compound & space group & system & theory & remark & result \\
\hline
YAl & - & (001) film, about 11 Å thick, with Ga for the outermost Al & DFT (PBEsol) & - & average DOS within approximately ±0.2 eV of the Fermi level 0.843 states/eV per atom \\
Ta2BP & P63/mmc & (11-20) surface, 8.3 Å film & r²SCAN+SOC & - & average DOS within approximately ±0.2 eV of the Fermi level 0.487 states/eV per atom \\
CaRuSn & P4/nmm & - & HSE06 hybrid DFT & - & average DOS within approximately ±0.2 eV of the Fermi level 0.214 states/eV per atom \\
CrRu3 & P-6m2 & (11-20) surface, 8.0 Å film & DFT (PBEsol) & - & average DOS within approximately ±0.2 eV of the Fermi level 1.155 states/eV per atom \\
Ti2TaNi & P4/mmm & - & WC & - & average DOS within approximately ±0.2 eV of the Fermi level 0.916 states/eV per atom; avg. Fermi velocity vF 2.482 10⁵ m/s \\
CaIrB & C2/m & (100) surface, 10.5 Å film & DFT-LDA & - & average DOS within approximately ±0.2 eV of the Fermi level 0.320 states/eV per atom \\
HfCuZn & P-62m & (10-10) surface, 11.7 Å film & r²SCAN+SOC & - & average DOS within approximately ±0.2 eV of the Fermi level 0.753 states/eV per atom \\
Rh4InSn6 & I-42m & (100) surface, 10.3 Å film & r2SCAN meta-GGA & - & average DOS within approximately ±0.2 eV of the Fermi level 0.399 states/eV per atom \\
ZrInTe & I4/mmm & - & HSE06 hybrid DFT & - & average DOS within approximately ±0.2 eV of the Fermi level 0.383 states/eV per atom \\
ScGeTe & P4/nmm & (100) surface, 9.6 Å film & HSE06 hybrid DFT & doubtful & average DOS within approximately ±0.2 eV of the Fermi level 0.421 states/eV per atom \\
CaIr2SiGe & P4/nmm & - & DFT-LDA & - & average DOS within approximately ±0.2 eV of the Fermi level 0.483 states/eV per atom \\
TiTa2Si2 & P4/mbm & (100) surface, 9.9 Å film & HSE06 hybrid DFT & - & average DOS within approximately ±0.2 eV of the Fermi level 0.499 states/eV per atom \\
Zr2Ta2MoC5 & Imm2 & (010) surface, 9.0 Å film & HSE06 hybrid DFT & - & average DOS within approximately ±0.2 eV of the Fermi level 0.244 states/eV per atom \\
Y3Sb2S & P-3m1 & (11-20) surface, 12.5 Å film & HSE12s & - & average DOS within approximately ±0.2 eV of the Fermi level 0.298 states/eV per atom \\
Sc2Sb & - & (101) film, about 7 Å thick & WC & - & average DOS within approximately ±0.2 eV of the Fermi level 1.301 states/eV per atom \\
MgYPt2 & P4/mmm & (110) surface, 9.8 Å film & BLYP & - & average DOS within approximately ±0.2 eV of the Fermi level 0.379 states/eV per atom \\